Computed values

compound  system  functional  remark  closest bonding distance of adsorbate F to surface Si [Å]
F2 adsorbate on a bare β-Si3N4(0001) slab  coverage 0.67 per nm², reacted: split into 2 × F (on Si), 1 F-F bond opened  r2SCAN+rVV10  the surface is metastable, as it has a lower form  1.57